Calculated properties

r2SCAN run on Nb2RuPdSn2 [I-42d] finished: highest longitudinal piezoelectric constant e = 1.12 C/m², max. longitudinal piezo coefficient d = 8.2 pC/N, largest shear component of the piezoelectric strain tensor = 15.5 pC/N, magnitude of dh = 0.0 pC/N, effective g33 along the optimum direction = 25.3 mV m/N, maximum k_t² = 1.6 %
r2SCAN run on BeZnS₂ [P4̄m2] finished: highest longitudinal piezoelectric constant e = 0.03 C/m², max. longitudinal piezo coefficient d = 0.2 pC/N, largest shear component of the piezoelectric strain tensor = 0.5 pC/N, magnitude of dh = 0.0 pC/N, effective g33 along the optimum direction = 3.4 mV m/N, maximum k_t² = 0.0 %
r2SCAN+U and HSE06 run on orthorhombic gallium iron oxide [Pna2₁] finished: highest longitudinal piezoelectric constant e = 0.63 C/m², max. longitudinal piezo coefficient d = 4.0 pC/N, largest shear component of the piezoelectric strain tensor = 6.2 pC/N, magnitude of dh = 0.6 pC/N, effective g33 along the optimum direction = 26.2 mV m/N, maximum k_t² = 1.0 %
r2SCAN+rVV10 and r2SCAN run on AsS₂ [C2] finished: highest longitudinal piezoelectric constant e = 1.02 C/m², max. longitudinal piezo coefficient d = 44.1 pC/N, largest shear component of the piezoelectric strain tensor = 45.6 pC/N, magnitude of dh = 33.7 pC/N, effective g33 along the optimum direction = 291 mV m/N, maximum k_t² = 25.9 %
r2SCAN run on CdMg₂S₃ [Fdd2] finished: highest longitudinal piezoelectric constant e = 0.35 C/m², max. longitudinal piezo coefficient d = 5.9 pC/N, largest shear component of the piezoelectric strain tensor = 10.4 pC/N, magnitude of dh = 0.0 pC/N, effective g33 along the optimum direction = 90.3 mV m/N, maximum k_t² = 1.9 %
r2SCAN run on SrBaGeO₄ [P2₁2₁2₁] finished: highest longitudinal piezoelectric constant e = 0.02 C/m², max. longitudinal piezo coefficient d = 0.4 pC/N, largest shear component of the piezoelectric strain tensor = 4.5 pC/N, magnitude of dh = 0.0 pC/N, effective g33 along the optimum direction = 3.2 mV m/N, maximum k_t² = 0.0 %
r2SCAN run on RbSrCO₃F [P6̄m2] finished: highest longitudinal piezoelectric constant e = 0.06 C/m², max. longitudinal piezo coefficient d = 1.0 pC/N, largest shear component of the piezoelectric strain tensor = 2.1 pC/N, magnitude of dh = 0.0 pC/N, effective g33 along the optimum direction = 15.3 mV m/N, maximum k_t² = 0.1 %
r2SCAN run on Ba₂Ge₅Si₃O₁₈ [P6̄] finished: highest longitudinal piezoelectric constant e = 0.06 C/m², max. longitudinal piezo coefficient d = 0.5 pC/N, largest shear component of the piezoelectric strain tensor = 1.0 pC/N, magnitude of dh = 0.0 pC/N, effective g33 along the optimum direction = 6.6 mV m/N, maximum k_t² = 0.0 %